Computed values

r2SCAN with spin–orbit coupling run on hexagonal GaTe (P63/mmc) (remark: The undoped crystal's own electrons and holes change the coefficient by 10 μV/K or more up to 10¹⁸ per cm³ at 600 K and up to 10¹⁹ at 900 K, and the second set's often at heavier doping and lower temperature too. Those values hang on the gap, and on giving electrons and holes the same relaxation time. r2SCAN usually makes a gap too narrow. HSE06 gives these bands a gap of 0.78 eV) finished: Seebeck coefficient S (undoped, DOS scattering, 300 K) = 339 μV K⁻¹, Seebeck coefficient S (undoped, DOS scattering, 600 K) = 130 μV K⁻¹, Seebeck coefficient S (undoped, DOS scattering, 900 K) = 60 μV K⁻¹
r2SCAN+rVV10 and r2SCAN run on WOBr4 (I4) finished: elastic tensor component C11 = 21.5 GPa, elastic tensor component C12 = 11.8 GPa, elastic tensor component C13 = 9.0 GPa, elastic tensor component C33 = 77.6 GPa, elastic tensor component C44 = 9.6 GPa, elastic tensor component C66 = 16.4 GPa
r2SCAN+rVV10 run on PtOF2 (Pca2_1, no. 29) (remark: has imaginary modes) finished: softest phonon mode frequency (negative if unstable) = -10 cm^-1, frequency of the highest phonon mode = 717 cm^-1, highest zone-center longitudinal optical phonon frequency = 717 cm^-1
r2SCAN+rVV10 run on 3R-TaSe2 finished: Ta c-axis RMS displacement at 298 K = 0.093 Å, rms displacement of Ta perpendicular to c at 298 K = 0.073 Å, Se c-axis RMS displacement at 298 K = 0.090 Å, rms displacement of Se perpendicular to c at 298 K = 0.082 Å
HSE06 with spin–orbit coupling run on ScVO4 (P2/c), electrons finished: (S²σ/τ)_max at T = 300 K = 15 ×10¹⁰ W/(m K² s), (S²σ/τ)_max at T = 600 K = 28 ×10¹⁰ W/(m K² s), (S²σ/τ)_max at T = 900 K = 32 ×10¹⁰ W/(m K² s)
DFT-r2SCAN run on L12 Ni3Ge finished: critical temperature T_c (Coulomb pseudopotential μ* = 0.10) = 0.00 K, critical temperature T_c (Coulomb pseudopotential μ* = 0.16) = 0.00 K
DFT-r2SCAN run on YAB (YAl3(BO3)4) (R32, no. 155), evaluated at temperature T = 300 K finished: ω at 50% κ_ph accumulation (100 nm grains) = 145 cm^-1, ω at 90% κ_ph accumulation (100 nm grains) = 328 cm^-1
DFT-r2SCAN run on Ga2TaSbO8 (Cmmm, no. 65), evaluated at temperature T = 600 K finished: κ_ph = 6.6 W/m-K, k_L (no isotope scattering) = 6.6 W/m-K, lattice thermal conductivity at a grain size of 100 nm = 5.2 W/m-K, phononic thermal diffusivity = 1.9 mm²/s, ρc_v = 3.51 MJ/(m³ K), heat-capacity-weighted anharmonic phonon linewidth as a percentage of frequency = 4.2
DFT-r2SCAN run on α-Ta2C (P-3m1), at 600 K (remark: metallic, and in good metals electrons carry most of the heat; by r2SCAN, their part is 52 W/(m K) at 300 K; the lattice part leaves out scattering by electrons, so may be too high) finished: κ_ph = 84 W/m-K, k_L (no isotope scattering) = 84 W/m-K, lattice thermal conductivity at a grain size of 100 nm = 36 W/m-K, phononic thermal diffusivity = 30 mm²/s, ρc_v = 2.80 MJ/(m³ K), heat-capacity-weighted anharmonic phonon linewidth as a percentage of frequency = 0.24
DFT-r2SCAN run on Li2AgSbS4 (I-4, no. 82), evaluated at temperature T = 300 K finished: wavenumber below which vibrational modes carry 50% of the heat current = 22 cm^-1, wavenumber below which vibrational modes carry 90% of the heat current = 73 cm^-1
DFT-r2SCAN run on Nb2Ir2GaSb (I-42d, no. 122), evaluated at temperature T = 300 K finished: third-order force as a percentage of the second-order force for classical thermal displacements = 12, percentage contribution of four-phonon processes to the scattering of heat-carrying phonons = 4, tunnelling contribution as a percentage of thermal conductivity = 2
r2SCAN+U run on NaTiF4 (Pbcn) (remark: without LO-TO splitting) finished: highest phonon wavenumber at q = 0 (without LO–TO splitting) = 676 cm^-1